Simulation summary

Calculations on a bilayer of ZrSSe (S-Zr-Se from the bottom) on GaSe with its upper layer shifted 5/6 of the cell's long diagonal from AbbA AcB stacking (sites lettered from the bottom, anions in capitals, strained to a common lattice, AbbA BaC is at 1/3) with r²SCAN+rVV10 (remark: not checked against measurements) yield an energy relative to AbbA BaC stacking of 34.42 meV per unit cell, an interlayer spacing between the facing atomic planes of 3.481 Å and an electrostatic potential step (vacuum above minus below) of -165.8 mV.